Simulation summary

When Pd$_{3}$RhHf$_{4}$ (Pm) is calculated with optB88-vdW, the density of states within about 0.4 eV of the Fermi level is 0.763 states/eV per atom. We ran rev-vdW-DF2 on substitutional Ge on the Al site in Al$_{4}$PtCo$_{3}$ (P4/mmm) (on 1 of 16 sublattice sites) and found that its density of states within about 0.4 eV of the Fermi level is 0.486 states/eV per atom. We ran r2SCAN+SOC on Ga$_{2}$Au$_{2}$Ba (P4/nmm) and found that its density of states within about 0.4 eV of the Fermi level is 0.508 states/eV per atom. We ran PBEsol on HfTi3C2N2 (Pmmm) and found that its density of states within about 0.4 eV of the Fermi level is 0.288 states/eV per atom. We ran r2SCAN-L on substitutional In on the Tl site in TlPdYb (P31m) (on 1 of 9 sublattice sites) and found that its density of states within about 0.4 eV of the Fermi level is 0.436 states/eV per atom. We ran PBEsol on substitutional Mn on the Nb site in W$_{2}$NbGe$_{2}$Si$_{4}$ (Fmm2) (on 1 of 4 sublattice sites) and found that its density of states within about 0.4 eV of the Fermi level is 0.249 states/eV per atom. We ran r2SCAN+SOC on a neutral vacant Si site in Mg$_{4}$BaGe$_{2}$Si (P4/mmm) (cell size N$_{atoms}$ = 32) and found that its density of states within about 0.4 eV of the Fermi level is 0.218 states/eV per atom. We ran vdW-DF3-opt1 on YZr2Pt9 (P4/mmm) and found that its density of states within about 0.4 eV of the Fermi level is 0.361 states/eV per atom. When LaPdZn (Pnma) is calculated with PBEsol, the density of states within about 0.4 eV of the Fermi level is 0.653 states/eV per atom, the shear modulus (Hill average) is 18.35 GPa, the Young's modulus (Hill average) is 51.30 GPa, the Poisson's ratio (Hill average) is 0.398, the longitudinal speed of sound in a polycrystal is 3.609 km/s and the transverse speed of sound in a polycrystal is 1.488 km/s. When neutral interstitial N in V$_{2}$TiZrSi$_{8}$ (P1) (cell size N$_{atoms}$ = 36) is calculated with r2SCAN+rVV10, the density of states within about 0.4 eV of the Fermi level is 0.414 states/eV per atom. We ran rev-vdW-DF2 on ZrWSe$_{3}$Te (P-3m1) and found that its density of states within about 0.4 eV of the Fermi level is 0.260 states/eV per atom. We ran r2SCAN+SOC on substitutional Ru on the Rh site in CuNiRhTa (I-4m2) (12.5% Ru-doped) and found that its density of states within about 0.4 eV of the Fermi level is 0.452 states/eV per atom. When AlZnCu$_{4}$ (C2/m) is calculated with PBEsol (remark: doubtful), the density of states within about 0.4 eV of the Fermi level is 0.265 states/eV per atom. When substitutional Ti on the Fe site in diiron trioxide (Fe$_{2}$O$_{3}$) (R-3c) (on 1 of 16 sublattice sites) is calculated with r²SCAN (remark: doubtful: the cells may be in different spin or electronic states, so their differences needn't come from the stated change), the density of states within about 0.4 eV of the Fermi level is 0.254 states/eV per atom. When a neutral Pd antisite on the Rh site (next to 3 In, 1 Pd, 3 Rh and 4 Y) in In$_{2}$PdRh$_{3}$Y$_{2}$ (P3m1) (cell size N$_{atoms}$ = 32) is calculated with r2SCAN+SOC, the density of states within about 0.4 eV of the Fermi level is 0.564 states/eV per atom. When a neutral vacant Y site (next to 1 Cu, 2 Se and 3 Te) in CuY$_{8}$Te$_{4}$Se$_{3}$ (R-3m) (cell size N$_{atoms}$ = 32) is calculated with r²SCAN, the density of states within about 0.4 eV of the Fermi level is 0.439 states/eV per atom. When elemental selenium (Se) (Pm-3m) is calculated with r²SCAN, the density of states within about 0.4 eV of the Fermi level is 0.496 states/eV per atom. We ran N12 on a neutral Pt antisite on the Fe site (site 3 of 3) in PtCoFe$_{14}$ (Pm-3m) (cell size N$_{atoms}$ = 32) and found that its density of states within about 0.4 eV of the Fermi level is 0.802 states/eV per atom, its spin polarisation near the Fermi level is -24.58 %, its net spin moment of the cell is 73.62 μB and its largest spin moment on one atom is 2.612 μB. When Sc$_{3}$Si$_{5}$ (P1) is calculated with HSE06, the density of states within about 0.4 eV of the Fermi level is 0.258 states/eV per atom. We ran r²SCAN on substitutional Mn on the Cu site in Al$_{6}$CuTa (P4/mmm) (on 1 of 4 sublattice sites) and found that its density of states within about 0.4 eV of the Fermi level is 0.448 states/eV per atom. When substitutional Tl on the In site (11-fold site) in In$_{3}$Pd$_{2}$ (P-3m1) (on 1 of 27 sublattice sites) is calculated with LDA, the density of states within about 0.4 eV of the Fermi level is 0.283 states/eV per atom. When Ge4Sn5SiC6 (Cm) is calculated with r²SCAN, the density of states within about 0.4 eV of the Fermi level is 0.069 states/eV per atom and the energy of mixing from Ge2Si3C3 and Ge2Sn3C3 in the Pm structure is 13.09 meV/atom. We ran LAK on neutral interstitial O in Y$_{2}$SbTe (R-3m) (cell size N$_{atoms}$ = 28) and found that its density of states within about 0.4 eV of the Fermi level is 0.326 states/eV per atom. We ran r²SCAN on substitutional Co on the Ge site in A15 Mo$_{3}$Ge (25% Co-doped) and found that its density of states within about 0.4 eV of the Fermi level is 0.611 states/eV per atom, its spin polarisation near the Fermi level is -21.90 %, its net spin moment of the cell is 1.939 μB and its largest spin moment on one atom is 1.745 μB.